DFT results

| compound | case | theory | minimum adsorbate–surface C–Rh distance [Å] | r(C–H) within the adsorbate [Å] |
|---|---|---|---|---|
| CH on the (111) surface of rhodium precovered with 4.0 iodine atoms per nm² | periodic surface cell of 1.01 square nanometres | rev-vdW-DF2 | 1.95 | 1.10 |